harmonic transition-state theory on rev-vdW-DF2 gives the reaction Ru(tmm)(CO)3* → Ru(tmm)(CO)2* + CO* on Ru(0001) precovered with 7.5 H per nm² (1.59 nm² cell, tmm: trimethylenemethane) (remark: this method missed its lab check on clean surfaces' barriers; no saddle, as the path falls straight to the products; may be too fast, as any rise to the separated fragments isn't counted) a log10 of the reaction probability per collision from the gas (300 °C, if the layer doesn't block it) of 0.0.